First-principles data

CdAs4 (P21/c)
functional: r2SCAN+rVV10
mean atomic volume: 24.1 Å3/atom

AgSbSe (Pnma, #62)
functional: r²SCAN
mean atomic volume: 29.5 Å3/atom